DFT results

r2SCAN meta-GGA predicts that LiTaTe3O12 in P1, #1 has a number of 5d electrons per tantalum atom in filled states of 2.3, a band center ε_5d − E_VBM of occupied Ta states of -3.69 eV, a number of 5s electrons per tellurium atom in filled states of 0.7, a band center ε_5s − E_VBM of occupied Te states of -9.82 eV, a number of 5p electrons per tellurium atom in filled states of 1.2 and a band center ε_5p − E_VBM of occupied Te states of -5.76 eV. r2SCAN meta-GGA predicts that Sm2CdGe2 in P4/mbm, #127 has a number of 5d electrons per samarium atom in filled states of 2.3, a mean energy of the filled samarium 5d states measured from the Fermi level of -2.16 eV, a number of 4d electrons per cadmium atom in filled states of 9.9, a mean energy of the filled cadmium 4d states measured from the Fermi level of -9.08 eV, a number of 4s electrons per germanium atom in filled states of 1.4 and a mean energy of the filled germanium 4s states measured from the Fermi level of -8.70 eV. r2SCAN meta-GGA gives Pd6SnTe2 in I4mm, #107 a number of 5s electrons per tellurium atom in filled states of 1.8, a mean energy of the filled tellurium 5s states measured from the Fermi level of -12.17 eV, a number of 5p electrons per tellurium atom in filled states of 4.1 and a mean energy of the filled tellurium 5p states measured from the Fermi level of -4.05 eV. r2SCAN meta-GGA predicts that CaCm(PO4)2 in P-1, #2 has an occupation number n_6d per Cm atom of 1.2, a centroid of the occupied Cm 6d PDOS (EF = 0) of -3.65 eV, an occupation number n_5f per Cm atom of 6.9, a centroid of the occupied Cm 5f PDOS (EF = 0) of -1.26 eV, a number of 3p electrons per phosphorus atom in filled states of 1.0 and a mean energy of the filled phosphorus 3p states measured from the Fermi level of -4.99 eV. r2SCAN+rVV10 gives C15H17NO4 in P2_1, #4 a number of 2p electrons per carbon atom in filled states of 2.7, a band center ε_2p − E_VBM of occupied C states of -5.59 eV, a number of 1s electrons per hydrogen atom in filled states of 0.7, a band center ε_1s − E_VBM of occupied H states of -5.94 eV, a number of 2p electrons per oxygen atom in filled states of 4.4 and a band center ε_2p − E_VBM of occupied O states of -4.59 eV. r2SCAN meta-GGA gives MgAgAuIn in F-43m, #216 a number of 5p electrons per indium atom in filled states of 3.0 and a mean energy of the filled indium 5p states measured from the Fermi level of -3.52 eV. r2SCAN meta-GGA gives TiNb14V in P4/mmm a number of 3d electrons per titanium atom in filled states of 2.8, a mean energy of the filled titanium 3d states measured from the Fermi level of -1.18 eV, a number of 4d electrons per niobium atom in filled states of 4.3, a mean energy of the filled niobium 4d states measured from the Fermi level of -1.68 eV, a number of 3d electrons per vanadium atom in filled states of 3.7 and a mean energy of the filled vanadium 3d states measured from the Fermi level of -1.44 eV. r2SCAN+rVV10 predicts that Tl2SnClF5 in I4mm has a number of 6s electrons per thallium atom in filled states of 1.9, a band center ε_6s − E_VBM of occupied Tl states of -2.14 eV, a number of 6p electrons per thallium atom in filled states of 0.4, a band center ε_6p − E_VBM of occupied Tl states of -2.83 eV, a number of 5s electrons per tin atom in filled states of 0.6 and a band center ε_5s − E_VBM of occupied Sn states of -6.54 eV. r2SCAN meta-GGA gives BaY4Ag5 in P4/mmm a number of 5p electrons per barium atom in filled states of 6.0, a mean energy of the filled barium 5p states measured from the Fermi level of -14.20 eV, a number of 4d electrons per yttrium atom in filled states of 2.2, a mean energy of the filled yttrium 4d states measured from the Fermi level of -1.87 eV, a number of 4d electrons per silver atom in filled states of 9.8 and a mean energy of the filled silver 4d states measured from the Fermi level of -5.15 eV. r2SCAN meta-GGA gives Ni15Al4Sb in P4/mmm, #123 a number of 3d electrons per nickel atom in filled states of 8.9, a mean energy of the filled nickel 3d states measured from the Fermi level of -2.05 eV, a number of 3p electrons per aluminum atom in filled states of 2.4, a mean energy of the filled aluminum 3p states measured from the Fermi level of -4.34 eV, a number of 5s electrons per antimony atom in filled states of 1.6 and a mean energy of the filled antimony 5s states measured from the Fermi level of -10.94 eV. r2SCAN meta-GGA gives Mg2SbS in R-3m, #166 a number of 5s electrons per antimony atom in filled states of 1.9, a mean energy of the filled antimony 5s states measured from the Fermi level of -9.46 eV, a number of 5p electrons per antimony atom in filled states of 4.3, a mean energy of the filled antimony 5p states measured from the Fermi level of -2.69 eV, a number of 3p electrons per sulfur atom in filled states of 5.4 and a mean energy of the filled sulfur 3p states measured from the Fermi level of -4.70 eV. r2SCAN meta-GGA gives Hf2IrGa2 in P4/mnc a number of 5d electrons per hafnium atom in filled states of 3.0, a mean energy of the filled hafnium 5d states measured from the Fermi level of -2.55 eV, a number of 5d electrons per iridium atom in filled states of 7.9, a mean energy of the filled iridium 5d states measured from the Fermi level of -3.03 eV, a number of 4s electrons per gallium atom in filled states of 1.0 and a mean energy of the filled gallium 4s states measured from the Fermi level of -7.47 eV.